Computed values

Task: estimate the DD-RSH-CAM, with the vacuum from r2SCAN result for the (001) surface of TlBa2O3Br in P4/nmm (against: water).
Answer: IP (DD-RSH-CAM) 6.74 eV and EA (DD-RSH-CAM) 4.84 eV

Task: estimate the DD-RSH-CAM, with the vacuum from r2SCAN result for the (010) facet of LiBO₂ (lithium metaborate) in Pna2₁, orthorhombic.
Answer: IP (DD-RSH-CAM) 9.64 eV and EA (DD-RSH-CAM) -2.82 eV